Calculated properties

Within MACE-MPA-0+D3(BJ) (machine-learned potential), Ga2AlPAs2 (Imm2) is found to have a mean atomic volume of 21.9 Å³/atom.

Within PBE, ScLa2AlO6 (R3) is found to have a minimum optical phonon frequency ω_min at the Γ point (imaginary modes negative) of 113.8 cm-1.

PbSi2N4 (I-42d, no. 122) was studied in PBE0, where its computed E_g equals 2.77 eV.

LiFe2ZnAs2 (P4mm) (-1% uniaxial strain along [001]) was studied in PBE, where its density of electronic states g(E) within roughly 0.2 eV on either side of the Fermi level equals 0.512 states/eV per atom, its ΔE vs. the undeformed cell equals 0.597 meV per atom and its uniaxial stress (+ tensile, − compressive) equals -1.558 GPa.

Within PBEsol0, lead-tin yellow type I (SnPb2O4) (P42/mbc, no. 135) (+1.2% isotropic strain within the (100) plane) is found to have a computed E_g^dir of 3.819 eV.

VO2 (I4/m, no. 87) (under 15 GPa) was studied in LAK, where its density of electronic states g(E) within roughly 0.4 eV on either side of the Fermi level equals 0.340 states/eV per atom, its spin polarisation near the Fermi level equals 99.90 % and its largest single-site spin moment (m_max) equals 1.067 μ_B.

ZnPb3O4 (P4mm) (+1% uniaxial strain along [100], other dimensions held) was studied in r2SCAN+rVV10, where its electron effective mass m* equals 0.47 m_e.

RuIr (P-6m2) was studied in PBE, where its formation energy equals -0.03 eV atom⁻¹.

HgMg6Te7 (R3m, no. 160) (keeping the Cd6HgTe7 lattice) was studied in r2SCAN+D3(BJ), where its orientationally averaged effective hole mass (harmonic average) equals 0.290 m_e.

Within HSE06, a 2D form of ordered WS1.5Se0.5 (ε_biax = +1.5% in plane) (remark: doubtful) is found to have an ionization potential (IP) of 5.76 eV.

ordered CdS0.5Se0.25Te0.25 (Cm, no. 8) was studied in PBEsol, where its orientationally averaged effective hole mass (harmonic average) equals 0.196 m_e.

ordered In0.5Al0.5N (Cm, no. 8) was studied in r²SCAN, where its computed E_g^dir equals 1.619 eV. As measured, In0.5Al0.5N (alloy, wurtzite, P63mc) has an optical gap of 2.56 eV (film, sputtered on sapphire, degenerate n-type 10^20-10^21 cm-3, Burstein-Moss shifted).

Ti3Si3N8 (R3, no. 146) was studied in PBE, where its computed E_g^dir equals 1.712 eV.

ordered In0.25Ga0.75As (Amm2, no. 38) was studied in r²SCAN, where its longest As–neighbour distance in the first coordination sphere equals 2.597 Å.

Within PBE+D3(BJ), GaRb3P2 (C2/c, no. 15) is found to have an electron effective mass m* of 0.32 m_e.

cubic ZrPbO3 (optimized from Pm-3m input geometry) was studied in PBEsol, where its formation energy equals -2.54 eV atom⁻¹.

Within PBEsol, stannite HgCu2SiTe4 (-3.6% isotropic strain within the (001) plane) is found to have a ΔE vs. the undeformed cell of 15.23 meV per atom and an average in-plane normal stress (+ tensile, − compressive) of -2.543 GPa.

HfVMn (Imma) was studied in PBE+SOC, where its density of electronic states g(E) within roughly 0.2 eV on either side of the Fermi level equals 0.722 states/eV per atom.

NbTiN2 (P4/mmm, no. 123) (ε_[001] = -0.5%, uniaxial) was studied in PBEsol, where its mean strain normal to the load axis equals 0.072 %.

Within r²SCAN, Cr2WTaP4 (Amm2, no. 38) (shear strain of +4.5% between the [100] and [010] directions) is found to have a density of electronic states g(E) within roughly 0.2 eV on either side of the Fermi level of 0.388 states/eV per atom, a ΔE vs. the undeformed cell of 16.12 meV per atom and a shear stress of 8.339 GPa.

Within PET-OMat-S (machine-learned potential), ordered Ti0.5Zr0.5S2 (R-3m, no. 166) (under 10 GPa) is found to have a mean atomic volume of 16.3 Å³/atom.

NbP (P-6m2, no. 187) was studied in WC, where its mean atomic volume equals 15.7 Å³/atom.

ordered CuScS1.5Se0.5 (C2, no. 5) (under 1.5 GPa) was studied in PBEsol, where its longest Sc–neighbour distance in the first coordination sphere equals 2.551 Å and its ΔV/V equals -2.015 %.

ordered W0.5Mo0.5O3 (Amm2, no. 38) (ε = +3% along [010], all other strain components zero) was studied in r²SCAN, where its electron effective mass m* equals 0.53 m_e.